| Compound | System | Theory | Remark | Result | experiment |
|---|---|---|---|---|---|
| gold (001) on top of rock salt-type potassium bromide (110) | - | r²SCAN+rVV10 with HSE06 band edges | - | n-type Schottky barrier 2.85 eV | - |
| CoSi on 3C-SiC(110) | - | r²SCAN with HSE06 band edges | this method failed its lab check | n-type Schottky barrier 0.73 eV; p-type Schottky barrier 1.49 eV | CoSi on SiC (α): Schottky barrier for electrons = 1.05 eV (n-type, polycrystalline silicide contact) |
| NbRu (101)/silver indium selenide (110) interface | - | r²SCAN+rVV10 with HSE06 band edges | this method failed a lab check: a barrier's change between two metals on one substrate | n-type Schottky barrier -0.29 eV; p-type Schottky barrier 1.17 eV | - |
| Zr on InAlAs2(001) | - | r²SCAN with HSE06 band edges | this method failed a lab check: a barrier's change between two contacts on one III–V crystal; this method failed a lab check: a barrier's change between two nitrides or other such compounds on Si or Ge | n-type Schottky barrier 0.41 eV; p-type Schottky barrier 0.95 eV | - |
| Pd₅B₂ (100)/Ga₂AsP (100) [zincblende (110)] interface | - | r²SCAN+rVV10 with HSE06 band edges | this method failed a lab check: a barrier's change between two metals on one substrate | n-type Schottky barrier 1.14 eV; p-type Schottky barrier 0.62 eV | - |
| monolayer SnS on Rh(110) | - | r²SCAN+rVV10 with HSE06 band edges | the sheet didn't stay whole; this method failed a lab check: a barrier's change between two contacts, against spectra | n-type Schottky barrier 0.751 eV; p-type Schottky barrier 1.387 eV | - |
| nickel disilicide/InAlAs₂ (110) stack | - | r²SCAN with HSE06 band edges | this method failed a lab check: a barrier's change between two contacts on one III–V crystal; this method failed a lab check: a barrier's change between two nitrides or other such compounds on Si or Ge | n-type Schottky barrier 0.61 eV; p-type Schottky barrier 0.75 eV | - |
| Mo3P on Ge(110) | - | r²SCAN with HSE06 band edges | this method failed its lab check | n-type Schottky barrier 0.67 eV; p-type Schottky barrier -0.01 eV | - |
| gadolinium monosilicide/AlGaAs₂ (001) stack | - | r²SCAN with HSE06 band edges | this method failed a lab check: a barrier's change between two contacts on one III–V crystal; this method failed a lab check: a barrier's change between two nitrides or other such compounds on Si or Ge; 4f levels left out | n-type Schottky barrier 0.67 eV; p-type Schottky barrier 1.07 eV | - |
| IrSn₂/AlGaAs₂ (110) stack | - | r²SCAN with HSE06 band edges | this method failed its lab check | n-type Schottky barrier 1.02 eV; p-type Schottky barrier 0.72 eV | - |
| fcc cobalt (110)/ScNiSb (110) interface | - | r²SCAN+rVV10 with HSE06 band edges | this method failed a lab check: a barrier's change between two metals on one substrate | n-type Schottky barrier 0.25 eV; p-type Schottky barrier 0.11 eV | - |
| HfW₂/InGaAs₂ (110) stack | - | r²SCAN with HSE06 band edges | this method failed its lab check | n-type Schottky barrier -0.35 eV; p-type Schottky barrier 0.87 eV | - |
| tantalum disilicide/silicon (110) stack, with Ge segregation | - | r²SCAN with HSE06 band edges | this method failed its lab check | n-type Schottky barrier 0.48 eV; p-type Schottky barrier 0.64 eV | - |
| Gd₃Si₅/silicon (111) stack, with Pt segregation | - | r²SCAN with HSE06 band edges | this method failed its lab check; 4f levels left out | n-type Schottky barrier 0.19 eV; p-type Schottky barrier 0.93 eV | - |
| thorium (111)/cuprous oxide (111) interface | - | r²SCAN+rVV10 with HSE06 band edges | this method failed a lab check: a barrier's change between two metals on one substrate | n-type Schottky barrier 0.61 eV; p-type Schottky barrier 1.34 eV | - |
| trichromium silicide/silicon (001) stack, with Au segregation | - | r²SCAN with HSE06 band edges | this method failed its lab check | n-type Schottky barrier 0.57 eV; p-type Schottky barrier 0.55 eV | - |
| VPt2 on 6H-SiC(0001) | - | r²SCAN with HSE06 band edges | this method failed its lab check | n-type Schottky barrier 1.52 eV; p-type Schottky barrier 1.39 eV | - |
| niobium phosphide (103)/PrSF (001) interface | - | r²SCAN+rVV10 with HSE06 band edges | this method failed a lab check: a barrier's change between two metals on one substrate; 4f levels left out | n-type Schottky barrier -0.08 eV; p-type Schottky barrier 2.16 eV | - |
| palladium (001) on top of titanium dioxide (101) (rutile type) | - | r²SCAN+rVV10 with HSE06 band edges | - | n-type Schottky barrier 0.83 eV | Pd on TiO2: Schottky barrier for electrons = 0.67 eV (initial value in air, before hydrogen exposure) |
| cobalt disilicide/silicon (001) stack | - | r²SCAN with HSE06 band edges | this method failed its lab check | n-type Schottky barrier 0.61 eV; p-type Schottky barrier 0.51 eV | CoSi2 on Si: Schottky barrier for electrons = 0.64 eV ((100) face), Schottky barrier for holes = 0.43 eV (p-type Si) |
| C in place of Si at the interface of NiSi(001) on Si(001) | 1.12×10¹⁴ per cm² | HSE06 | another sort of site lies lower; an idealized interface; the same calculation in r2SCAN failed its lab check | n-type Schottky barrier height 0.85 eV; valence-band Schottky barrier 0.30 eV | - |
| scandium digermanide (010)/calcium hydride (011) interface | - | r²SCAN+rVV10 with HSE06 band edges | this method failed a lab check: a barrier's change between two metals on one substrate | n-type Schottky barrier 0.61 eV; p-type Schottky barrier 3.51 eV | - |
| silver (111) on top of silicon nitride (0001) (β-silicon nitride type) | - | r²SCAN+rVV10 with HSE06 band edges | - | n-type Schottky barrier 4.00 eV | - |
| niobium disilicide/diamond (111) stack | - | r²SCAN with HSE06 band edges | this method failed its lab check | n-type Schottky barrier 4.10 eV; p-type Schottky barrier 1.19 eV | - |
| a-Ti₀.₈Ba₀.₂O₁.₈ gate dielectric on gallium nitride | - | r²SCAN with hybrid band edges | a learned potential made the glass; this method failed a lab check: barrier for electrons | Ec(insulator) - Ec(semiconductor) 1.053 eV | - |
| ZrAg/aluminum nitride (101̄0) stack | - | r²SCAN with HSE06 band edges | this method failed its lab check | n-type Schottky barrier 2.28 eV; p-type Schottky barrier 3.33 eV | - |
| ruthenium (101̄0)/InGaO₃ (0001) interface | - | r²SCAN+rVV10 with HSE06 band edges | this method failed a lab check: a barrier's change between two metals on one substrate | n-type Schottky barrier 0.08 eV; p-type Schottky barrier 3.22 eV | - |
| dicobalt silicide (001)/hexagonal copper aluminum oxide (112̄0) interface | - | r²SCAN+rVV10 with HSE06 band edges | this method failed a lab check: a barrier's change between two metals on one substrate | n-type Schottky barrier 2.09 eV; p-type Schottky barrier 1.41 eV | - |
| zirconium monotelluride (101̄0)/zinc rhodium oxide (100) interface | - | r²SCAN+rVV10 with HSE06 band edges | this method failed a lab check: a barrier's change between two metals on one substrate | n-type Schottky barrier 1.46 eV; p-type Schottky barrier 1.47 eV | - |
| praseodymium (0001)/boron phosphide (111)B interface | - | r²SCAN+rVV10 with HSE06 band edges | this method failed a lab check: a barrier's change between two metals on one substrate; 4f levels left out | n-type Schottky barrier 0.46 eV; p-type Schottky barrier 1.49 eV | - |
| Pm-3m NbIr3(100) on I4/mmm Ba2SnO4(001) | - | r²SCAN+rVV10 with HSE06 band edges | this method failed a lab check: a barrier's change between two metals on one substrate | n-type Schottky barrier 0.29 eV; p-type Schottky barrier 4.13 eV | - |
| HfGe/zinc oxide (0001) stack | - | r²SCAN with HSE06 band edges | this method failed its lab check | n-type Schottky barrier -0.95 eV; p-type Schottky barrier 3.45 eV | - |